When a single manganese adatom on a bare MgO(100) surface is calculated with transition-state theory on HSE06//r2SCAN+rVV10 with r2SCAN+rVV10's prefactor (remark: the same calculation in r2SCAN+rVV10 missed its lab check on barriers), the hopping rate per path in the easiest direction at 25 °C is 270 s⁻¹, the hopping rate per path in the easiest direction at 100 °C is 27000 s⁻¹, the hopping rate per path in the easiest direction at 250 °C is 5.2e+06 s⁻¹ and the hopping rate per path in the easiest direction at 400 °C is 9.5e+07 s⁻¹. When the etch step (*N)SiF3 + COF2(g) → *N(COF) + SiF4(g) (COF2 breaking the last Si-N back bond; once the site has reacted with 2 HF; the site also has a dative bond) on β-Si3N4(0001) with 6.0 NH2 and 6.0 NH per nm² (1.50 nm² cell) is calculated with r2SCAN+rVV10 (remark: not checked against measurements; other bonds change too; the reference surface relaxed to a lower form), the E(separated products) − E(separated reactants) is -1.09 eV. When a F_{i} center in cubic V (vanadium) (Im-3m) (F at its preferred site, with 6 V in its coordination shell) is calculated with r2SCAN (remark: run without spin, though r2SCAN would give the crystal moments), the energy quantum of the softest of the three localised fluorine vibrations with the host held fixed is 35 meV, the ħω_2 of F in the frozen host (ω_1 ≤ ω_2 ≤ ω_3) is 35 meV and the highest vibrational mode energy ħω of F (host atoms fixed) is 71 meV. We ran LAK on r2SCAN geometries on an O atom (bonded to 1 Ga and 2 Zn; 2.95 Å from the defect) at an O vacancy holding two H (charge +2; as one H on metal and a hydroxyl; the missing O was bonded to 2 In, 1 Ga and 1 Zn; nearest metals In at 2.2 Å, Zn at 2.2 Å, In at 2.3 Å, Ga at 2.3 Å and In at 3.4 Å) in a-In–Ga–Zn–O with cation ratio In:Ga:Zn = 5:1:3 (remark: such values missed their lab check; a learned potential made the glass) and found that its ¹⁷O quadrupole coupling C_Q (eQV_zz/h) is 3.97 MHz. When one Cd atom on free-standing monolayer 1H-MoSe2 with a vacancy of one Mo and all its six Se neighbours (where it lands) is calculated with r2SCAN+rVV10 (remark: this method missed its lab check), the atom-to-midplane distance of the sheet is 0.00 Å. When the aluminum recoil atom in AlF3 (aluminium fluoride) (α-AlF3, 6-fold F-coordinated knock-on atom, 176-atom supercell, 0 K, kick direction about 3° from [0001], 52° from the nearest bond, impact parameter 1.4 Å to the F atom 1.1 Å ahead, a single 9.09 eV recoil event) is calculated with PBEsol on r2SCAN geometries (remark: not checked against measurements), the stored defect energy after relaxation is 5.07 eV. When a single titanium adatom at an A-type step, with its square microfacet, on Zr(0001) is calculated with transition-state theory on r2SCAN+rVV10 with PBEsol's prefactor (remark: this method missed its lab check on barriers; functionals disagree on its spin; the slab's magnetism may be an artefact; the prefactor is assumed, and may be tenfold off), the push-out rate per path for descending the step at 25 °C is 58000 s⁻¹, the push-out rate per path for descending the step at 100 °C is 2.2e+06 s⁻¹, the push-out rate per path for descending the step at 250 °C is 1.4e+08 s⁻¹ and the push-out rate per path for descending the step at 400 °C is 1.4e+09 s⁻¹. When the reaction Al(CH3)3* → Al(CH3)2* + CH3* on Al-terminated RuAl(100) precovered with 2.5 acac per nm² (1.61 nm² cell, acac: acetylacetonate) is calculated with r2SCAN+rVV10//rev-vdW-DF2 (remark: the same calculation in rev-vdW-DF2 missed its lab check on clean surfaces' barriers), the transition-state energy relative to the separately adsorbed products is 1.28 eV. We ran r2SCAN on a Ga atom (bonded to 4 O; 3.85 Å from the defect) at interstitial H (charge -1; as H on metal; nearest metals Zn at 1.6 Å, Ga at 2.9 Å, Zn at 3.0 Å, Zn at 3.2 Å and Ga at 3.4 Å) in a-Ga-Zn-O (cation ratio Ga:Zn = 1:2) (remark: not checked against measurements; a learned potential made the glass; usually not the lowest form at this charge; without the cell's charged background, about 0.2 eV higher per unit of positive charge; with the core hole its sign may differ) and found that its Ga 1s BE shift (initial state only) vs. mean Ga BE of the defect-free film is -0.06 eV and its change in the atom's initial-state Ga 1s binding energy on introducing the defect is -0.16 eV. We ran LAK on r2SCAN geometries on an O atom (bonded to 2 Ga and 1 Zn; 2.58 Å from the defect) at an O vacancy holding two H (charge +2; as one H on metal and a hydroxyl; the missing O was bonded to 3 Ga; nearest metals Ga at 1.8 Å, Ga at 2.0 Å, Ga at 2.2 Å, Ga at 3.1 Å and Zn at 3.6 Å) in a-Ga-Zn-O (cation ratio Ga:Zn = 5:1) (remark: such values missed their lab check; a learned potential made the glass) and found that its ¹⁷O quadrupole coupling C_Q (eQV_zz/h) is 4.90 MHz. When the metal atom (of those within 4 Å) whose 1s level changes most at an O vacancy (charge +2) in a-In-Zn-O (cation ratio In:Zn = 1:1) is calculated with LAK ΔSCF on r2SCAN geometries (remark: not checked against measurements; a learned potential made the glass; without the cell's charged background, about 0.2 eV higher per unit of positive charge; some sites aren't minima in HSE06; some sites include a lasting rearrangement of the glass), the average In 3d chemical shift at 15 indium sites from the mean indium binding energy in the defect-free film is 0.28 eV, the ΔE_B(In 3d) relative to the In average in the defect-free film (minimum of 15 In sites) is -0.26 eV, the In 3d binding energy minus its mean over In atoms in the defect-free film, highest of 15 sites where the atom in question is In is 0.60 eV, the average In 3d chemical shift for indium bonded to 4 O (5 sites, relative to the mean indium binding energy in the defect-free film) is 0.37 eV and the average In 3d chemical shift for indium bonded to 5 O (8 sites, relative to the mean indium binding energy in the defect-free film) is 0.30 eV. When the recoil ejection of Hf from the surface of bare HfN(100) (kick along the outward normal to the Hf atom, which has 5 Hf-N bonds to the surface and lies 0.14 Å below the highest atom, 0.82 nm² cell at 0 K) is calculated with r2SCAN+rVV10 on r2SCAN geometries (remark: not checked against measurements), the energy to remove a neutral Hf atom to infinity without relaxation is 9.90 eV. We ran r2SCAN on Ir migration by the vacancy mechanism in MoP (P-6m2) (on Mo's site, paired with a vacancy of Mo) (remark: this method missed its lab check; a structure wasn't relaxed in its final electronic state; a saddle isn't fully relaxed; an upper bound) and found that its Q at fixed vacancy concentration is 3.57 eV. When initially clean anatase TiO2(001) after substitution of 7.0 O atoms per nm², each by 2 Cl (cell area 1.28 nm²) is calculated with r2SCAN+rVV10 (remark: a rebuilt layer, which a real surface needn't reach; the starting surface has a lower form), the avg. Bader partial charge, added Cl on 1 Ti is -0.53 e and the d_Cl-Ti (avg.), added Cl bound to 1 Ti is 2.191 Å. When gaseous InMeF (name: fluoro(methyl)indium) is calculated with G0W0@ωB97X-D3(BJ)//ωB97X-D3(BJ) (remark: not checked against measurements), the binding energy of the occupied level numbered 1 from the HOMO, degenerate sets counted once is 8.3 eV, the binding energy of the occupied level numbered 2 from the HOMO, degenerate sets counted once is 10.7 eV, the binding energy of the occupied level numbered 3 from the HOMO, degenerate sets counted once is 11.6 eV, the binding energy of the occupied level numbered 4 from the HOMO, degenerate sets counted once is 12.6 eV, the binding energy of the occupied level numbered 5 from the HOMO, degenerate sets counted once is 13.8 eV and the binding energy of the occupied level numbered 6 from the HOMO, degenerate sets counted once is 14.3 eV. When interstitial N in HfZrO4 (Pc) (net spin 0 μB at charge +5 and 1 μB at charge +4, in a metastable form at charge +5) is calculated with HISS (remark: a lower electronic state was found; one charge is never the lowest (negative U); an unsure charge correction; a lower structure may be missing; the host also self-traps holes; such barriers missed their lab check, and real ones can be far lower), the E_b,p (classical, CC diagram, q = +4 before capture) is 0.24 eV and the E_b (Marcus), hole capture, q = +4 is 0.19 eV. When an I atom (bonded to Hf of the surface; accepting an H bond from O) of reacted HI (split into I (on Hf) and H (on O)) on clean monoclinic HfO2(-111) slab (coverage = 0.76/nm2) is calculated with HSE06 ΔSCF on r2SCAN+rVV10 geometries (remark: its lab check passed, but had no case like this; other products may be lower), the E_B(I 3d5/2) (adsorbate-free surface E_vac = 0, calibrated to one experimental line) is 624.16 eV. We ran r2SCAN on a Ga atom (neighbours O at 1.85, 1.86, 1.89 and 1.91 Å; nearest metal Ga at 3.07 Å; 6.69 Å from the defect) at an O vacancy holding one H (charge 0; as H on metal; the missing O was bonded to 1 In and 2 Ga; nearest metals Ga at 1.7 Å, Ga at 1.9 Å, Ga at 3.0 Å, Ga at 3.2 Å and In at 3.3 Å) in a-In-Ga-O (cation ratio In:Ga = 1:2) (remark: a learned potential made the glass; it may ionize in a larger cell; this form is never the stable one in HSE06) and found that its s-projected atomic spin population (PAW sphere) is 0.008 electrons, its p-projected spin density integrated over the atomic PAW sphere is 0.005 electrons and its d component of the site-projected spin magnetisation (PAW sphere) is 0.001 electrons. We ran transition-state theory on HSE06-D3(BJ)//r2SCAN+rVV10 on the etch step (*O)3SiF + HF(g) → (*O)2SiF2 + *OH (HF breaking the Si-O back bond) on SiO2 (amorphous, F coverage 4.1 nm⁻²) (at the Si atom initially bonded to one F (1.56 Å) and three O (1.61, 1.62, 1.64 Å), 1.64 Å bond cleaved, 1.45 nm² surface cell) (remark: r2SCAN+rVV10 missed its lab check on barriers; one patch of a glass that a learned potential made; one site of one small amorphous model; the surface is metastable, as it has a lower form) and found that its log10 of the rate of passage through the TS in s⁻¹ per free site from the gas-phase reactant at 1 Torr and 25 °C is -14.5, its log10 of the rate of passage through the TS in s⁻¹ per free site from the gas-phase reactant at 1 Torr and 250 °C is -7.3, its log10 of the rate of passage through the TS in s⁻¹ per free site from the gas-phase reactant at 1 Torr and 600 °C is -3.3, its log₁₀ of the surface reaction rate constant k (s⁻¹) from the adsorbed state at 25 °C is -8.9 and its log₁₀ of the surface reaction rate constant k (s⁻¹) from the adsorbed state at 250 °C is -0.1. When wurtzite GaN co-doped with Sr (8.33% of cation sites) and Hf (8.33% of cation sites) (zero pressure, one Ga40Sr4Hf4N48 SQS) is calculated with PBEsol (remark: not checked against measurements), the clamped static relative permittivity perpendicular to the c axis is 11.39 and the static dielectric tensor component ε_33 at fixed strain is 13.38. We ran G0W0@ωB97X-D3(BJ)//ωB97X-D3(BJ) on gaseous FeH2(CO)4 (name: tetracarbonyldihydridoiron) (remark: not checked against measurements) and found that its binding energy of the occupied level numbered 7 from the HOMO, degenerate sets counted once is 16.6 eV, its binding energy of the occupied level numbered 8 from the HOMO, degenerate sets counted once is 17.4 eV, its binding energy of the occupied level numbered 9 from the HOMO, degenerate sets counted once is 19.3 eV, its binding energy of the occupied level numbered 10 from the HOMO, degenerate sets counted once is 20.0 eV and its binding energy of the occupied level numbered 11 from the HOMO, degenerate sets counted once is 35.3 eV. When an O atom (neighbours In at 2.16 Å (which has 6 O), In at 2.20 Å (4 O), In at 2.30 Å (6 O), In at 2.32 Å (6 O); 3.62 Å from the defect) at an O vacancy holding one H (charge 0; as H on metal; the missing O was bonded to 3 In and 1 Zn; nearest metals In at 2.0 Å, In at 2.1 Å, In at 2.4 Å, Zn at 2.5 Å and Zn at 3.5 Å) in amorphous In-Ga-Zn oxide (In:Ga:Zn = 2:1:1) is calculated with HSE06 on r2SCAN geometries (remark: not checked against measurements; a learned potential made the glass; it may ionize in a larger cell; this form is never the stable one in HSE06), the Fermi contact coupling A_iso of ¹⁷O is -74.1 MHz, the smallest-magnitude principal component of the oxygen-17 hyperfine interaction is -63.2 MHz, the principal ¹⁷O HFCC (middle in magnitude) is -64.0 MHz and the oxygen-17 principal hyperfine parameter A of largest magnitude is -95.1 MHz. When a Ta_{Si} center in 4H-silicon carbide (4H polytype, charge -1, spin 1, on the quasi-cubic site of Si, about C3v symmetry, nucleus: Si with 4 C at 1.84 to 1.92 Å, 2.89 Å from the atom with the most spin, mean of 3 alike) is calculated with DD-PBE0 on HSE06 geometries (remark: the isotropic part lacks core polarization), the Fermi-contact hyperfine coupling a for silicon-29 is -27.0 MHz and the b(²⁹Si) (A∥ = a + 2b) is -0.34 MHz. When Sr on Al's site in AlSb (F-43m) is calculated with DD-RSH-CAM (remark: this method missed its lab check), the most positive stable charge is 1 e and the lowest stable charge state is -1 e. When MoO2Cl2 adsorbed on bare IrO2(110) (coverage 0.83 per nm², reacted: split into MoO2Cl (on Ir and O) and Cl (on Ir), 1 Mo-Cl bond opened) is calculated with rev-vdW-DF2 (remark: the same calculation in r2SCAN+rVV10 missed its lab check; the thin slab distorts; other products may be lower), the E_ads for reactive adsorption from the gas phase (negative if exothermic) is -3.42 eV. When gaseous La(NMe2)2(OH) (name: bis(dimethylamido)(hydroxo)lanthanum) is calculated with CCSD(T)//ωB97X-D3(BJ) (remark: not checked against measurements), the vertical ionisation energy (VIE) is 7.34 eV, the adiabatic IE is 6.61 eV, the vertical electron affinity EA_v is 0.23 eV, the adiabatic electron affinity (EA_a) is 0.42 eV and the VDE (anion) is 0.53 eV. We ran r2SCAN+rVV10 on the Mo(110)/wz-Al0.67Sc0.33N(0001)/Mo(110) heterostructure under short-circuit conditions (8 cation planes thick, ordered alloy with zigzag chains of the rarer cation, bcc Mo strained to fit the film, abrupt single-domain model, with Hf in place of all the outermost cations at its top interface, polarized toward the top interface, at the interface that the polarization points away from) (remark: not checked against measurements) and found that its film–electrode spacing, measured from the outermost cations to the first electrode plane is 2.55 Å, its first-layer buckling of the electrode is 0.28 Å, its Bader charge per unit area of the electrode half nearer the interface is 3.25 e/nm², its Bader atomic charge averaged over the film's outermost N atoms is -2.01 e and its maximum vertical offset Δz of the film's N from its outermost cations (positive toward the electrode) is 0.86 Å. When monoclinic (P21/c) HfO2 with La on 6.25% of the cation sites and compensating vacancies on 1.56% of the O sites, with the dopants filling adjacent cation planes in turn, normal to the polar phase's c axis (stress-free, Hf30La2O63 cell) is calculated with r2SCAN+rVV10 (remark: not checked against measurements), the average high-frequency dielectric constant ε_∞ is 4.58. When an O atom (bonded to 3 Ga; 3.49 Å from the defect) at an O vacancy (charge 0; the missing O was bonded to 3 Ga; nearest metals Ga at 1.4 Å, Ga at 1.8 Å, Ga at 2.2 Å, Ga at 2.8 Å and Ga at 3.0 Å) in a-Ga2O3 is calculated with LAK on r2SCAN geometries (remark: such values missed their lab check; a learned potential made the glass), the ¹⁷O quadrupole coupling C_Q (eQV_zz/h) is 5.00 MHz. When a La_{Zn} center in cubic MgZn3Se4 (P-43m) (ordered alloy) is calculated with HSE06 (remark: this method missed its lab check), the most positive stable charge is 1 e and the lowest stable charge state is 0.00 e. We ran HSE06+D3(BJ) on an O-Hf2 dangling bond near the amorphous-HfO2/monolayer-MoS2 heterointerface (1.2 Å into the amorphous HfO2 from interface 1, total charge 0, reaction: O-H → bare O + H on a nearby anion) (remark: one path at one site in one model; the products have a lower arrangement; not checked against measurements) and found that its backward barrier is 0.29 eV and its energy difference between final and initial states, E_f − E_i is 0.56 eV. We ran HSE06 on O on N's site next to interstitial H in h-BN (P63/mmc) (at the measured lattice, charge +1, spin 1/2, about Cs symmetry, nucleus: N with 3 B at 1.46 Å, 1.81 Å from the atom with the most spin) and found that its principal component of A(¹⁴N) with the smallest absolute value is 12.0 MHz, its intermediate-magnitude principal value of the ¹⁴N hyperfine tensor is 12.0 MHz, its A(¹⁴N) principal value (largest in magnitude) is 39.2 MHz and its part of the ¹⁴N hyperfine constant a_iso due to core-electron spin polarization is -8.64 MHz.